Simulation summary

With r2SCAN ΔSCF on r2SCAN+rVV10 geometries, we obtain for a Ti atom (bonded to 4 Cl, and to O and F of the surface) of intact adsorbed TiCl4 on amorphous HfO₂ surface with F at an areal density of 6.7 atoms/nm² (surface concentration Γ = 0.84 nm⁻²) (remark: not checked against measurements; one small patch, and a learned potential made the glass; the surface is metastable, as it has a lower form; a bond of the surface opens; less sure for a transition metal in a compound) an initial-state contribution to the Ti 2p3/2 core-level shift relative to Ti bonded to 4 Cl in gas-phase TiCl₄ of 0.16 eV.